Simulation summary

With r2SCAN+rVV10, we obtain for glassy Si:H (12 at.% H, mass density 2.144 g cm⁻³) (remark: a learned potential made the glass; this method failed its lab check; its conductivities tend to be low) a κAF at 300 K of 0.615 W/(m K) and a thermal diffusivity α at 300 K of 0.377 mm²/s.

Calculations on glassy hafnium germanium oxide (Hf₀.₇₆Ge₀.₂₄O₂) with r2SCAN+rVV10 (remark: a learned potential made the glass; this method failed its lab check; its conductivities tend to be low) yield a κAF at 300 K of 0.726 W/(m K) and a thermal diffusivity α at 300 K of 0.303 mm²/s.

With r2SCAN+rVV10, we obtain for glassy ZrLaOx (Zr:La = 91:9) (remark: a learned potential made the glass; this method failed its lab check; its conductivities tend to be low) a κAF at 300 K of 1.02 W/(m K) and a thermal diffusivity α at 300 K of 0.405 mm²/s.

Calculations on glassy TaSiTiOx (Ta:Si:Ti = 63:24:13) with r2SCAN+rVV10 (remark: a learned potential made the glass; this method failed its lab check; its conductivities tend to be low) yield a κAF at 300 K of 0.650 W/(m K) and a thermal diffusivity α at 300 K of 0.312 mm²/s.

Calculations on amorphous Si72Y28 oxynitride with 60% N with r2SCAN+rVV10 (remark: a learned potential made the glass; this method failed its lab check; its conductivities tend to be low) yield a κAF at 300 K of 0.899 W/(m K) and a thermal diffusivity α at 300 K of 0.441 mm²/s.

Calculations on glassy As–S (42 at.% As and 58 at.% S) with r2SCAN+rVV10 (remark: a learned potential made the glass; this method failed its lab check; its conductivities tend to be low) yield a κAF at 300 K of 0.182 W/(m K) and a thermal diffusivity α at 300 K of 0.127 mm²/s.

Calculations on amorphous Ge38As7Se55 with r2SCAN+rVV10 (remark: a learned potential made the glass; this method failed its lab check; its conductivities tend to be low) yield a κAF at 300 K of 0.181 W/(m K) and a thermal diffusivity α at 300 K of 0.129 mm²/s.

Calculations on glassy MgZrOx (Mg:Zr = 50:50) with r2SCAN+rVV10 (remark: a learned potential made the glass; this method failed its lab check; its conductivities tend to be low) yield a κAF at 300 K of 1.12 W/(m K) and a thermal diffusivity α at 300 K of 0.429 mm²/s.

With r2SCAN+rVV10, we obtain for glassy SiC (atomic ratio Si:C = 42:58, mass density 2.608 g cm⁻³) (remark: a learned potential made the glass; this method failed its lab check; its conductivities tend to be low) a κAF at 300 K of 1.22 W/(m K) and a thermal diffusivity α at 300 K of 0.608 mm²/s.

With r2SCAN+rVV10, we obtain for amorphous In65Zn35 oxide (remark: a learned potential made the glass; this method failed its lab check; its conductivities tend to be low) a κAF at 300 K of 0.816 W/(m K) and a thermal diffusivity α at 300 K of 0.317 mm²/s.

With r2SCAN+rVV10, we obtain for amorphous Si69Al31 oxynitride with 50% N (remark: a learned potential made the glass; this method failed its lab check; its conductivities tend to be low) a κAF at 300 K of 1.28 W/(m K) and a thermal diffusivity α at 300 K of 0.595 mm²/s.

With r2SCAN+rVV10, we obtain for amorphous Al61La25Ti14 oxide (remark: a learned potential made the glass; this method failed its lab check; its conductivities tend to be low) a κAF at 300 K of 0.996 W/(m K) and a thermal diffusivity α at 300 K of 0.431 mm²/s.

With r2SCAN+rVV10, we obtain for glassy HfTiTaOx (Hf:Ti:Ta = 59:24:17) (remark: a learned potential made the glass; this method failed its lab check; its conductivities tend to be low) a κAF at 300 K of 0.844 W/(m K) and a thermal diffusivity α at 300 K of 0.334 mm²/s.

Calculations on glassy TaHfScOx (Ta:Hf:Sc = 37:36:27) with r2SCAN+rVV10 (remark: a learned potential made the glass; this method failed its lab check; its conductivities tend to be low) yield a κAF at 300 K of 0.780 W/(m K) and a thermal diffusivity α at 300 K of 0.323 mm²/s.

Calculations on glassy Sb–Te–Se–S (24 at.% Sb, 28 at.% Te, 28 at.% Se and 20 at.% S) with r2SCAN+rVV10 (remark: a learned potential made the glass; this method failed its lab check; its conductivities tend to be low) yield a κAF at 300 K of 0.147 W/(m K) and a thermal diffusivity α at 300 K of 0.115 mm²/s.

With r2SCAN+rVV10, we obtain for glassy TiLaHfOx (Ti:La:Hf = 37:36:27) (remark: a learned potential made the glass; this method failed its lab check; its conductivities tend to be low) a κAF at 300 K of 0.785 W/(m K) and a thermal diffusivity α at 300 K of 0.332 mm²/s.

With r2SCAN+rVV10, we obtain for amorphous Ge38Sb26Se36 (remark: a learned potential made the glass; this method failed its lab check; its conductivities tend to be low) a κAF at 300 K of 0.182 W/(m K) and a thermal diffusivity α at 300 K of 0.129 mm²/s.

Calculations on glassy InZnGaSnOx (In:Zn:Ga:Sn = 64:21:9:6) with r2SCAN+rVV10 (remark: a learned potential made the glass; this method failed its lab check; its conductivities tend to be low) yield a κAF at 300 K of 0.817 W/(m K) and a thermal diffusivity α at 300 K of 0.320 mm²/s.

Calculations on glassy SiBCN (atomic ratio Si:B:C:N = 24:20:38:18, mass density 3.048 g cm⁻³) with r2SCAN+rVV10 (remark: a learned potential made the glass; this method failed its lab check; its conductivities tend to be low) yield a κAF at 300 K of 1.58 W/(m K) and a thermal diffusivity α at 300 K of 0.689 mm²/s.

With r2SCAN+rVV10, we obtain for glassy Hf-Al-Zr-O-N (cation ratio Hf:Al:Zr = 49:29:22, N/(N+O) = 0.45) (remark: a learned potential made the glass; this method failed its lab check; its conductivities tend to be low) a κAF at 300 K of 0.810 W/(m K) and a thermal diffusivity α at 300 K of 0.336 mm²/s.

Calculations on amorphous Al38Zr24Ta21Nb17 oxide with r2SCAN+rVV10 (remark: a learned potential made the glass; this method failed its lab check; its conductivities tend to be low) yield a κAF at 300 K of 0.907 W/(m K) and a thermal diffusivity α at 300 K of 0.374 mm²/s.

With r2SCAN+rVV10, we obtain for glassy SiTiAlOx (Si:Ti:Al = 70:21:9) (remark: a learned potential made the glass; this method failed its lab check; its conductivities tend to be low) a κAF at 300 K of 0.879 W/(m K) and a thermal diffusivity α at 300 K of 0.496 mm²/s.

With r2SCAN+rVV10, we obtain for glassy Ge–Te–Se (25 at.% Ge, 40 at.% Te and 35 at.% Se) (remark: a learned potential made the glass; this method failed its lab check; its conductivities tend to be low) a κAF at 300 K of 0.125 W/(m K) and a thermal diffusivity α at 300 K of 0.105 mm²/s.

Calculations on glassy Ge–S (26 at.% Ge and 74 at.% S) with r2SCAN+rVV10 (remark: a learned potential made the glass; this method failed its lab check; its conductivities tend to be low) yield a κAF at 300 K of 0.184 W/(m K) and a thermal diffusivity α at 300 K of 0.144 mm²/s.